GGA-PBEsol predicts that Hf2NbSb [Ama2] (on the lattice of Ti2NbSb) has a density of states N(E) averaged over approximately EF ± 0.2 eV of 1.059 states/eV per atom.